DFT results

compound, symmetry, case, functional, result
SrCuSeF, P4/nmm, -, DFT (LDA), electron effective mass m* 0.23 m0
HfSn2PtS8, P2/m, -, rev-vdW-DF2, mh* (harmonic average over directions) 0.921 m0
Zr2WAl2, P4/mbm, on the lattice of Zr2WSi2, LDA+SOC, "near-Fermi-level density of states (DOS, window half-width ≈ 0.2 eV) 0.704 states/eV per atom"
Pt5Cu, P-62m, -, MN12-L, computed VBM–CBM gap 0.0 eV
Y2FeAl4Ge2, I4/mmm, -, DFT (PBEsol), formation energy from the elements -0.6 eV/atom
ordered Sr0.5Ca0.5Te2, P4/nbm, +1.6% uniaxial strain along [110], hybrid DFT (HSE06), volume 33 A^3/atom
Sn2SiC, R3m, -, r2SCAN+SOC, volume 20 A^3/atom
CuScAlSe2Te2, C2, -, DFT (r2SCAN), volume 28 A^3/atom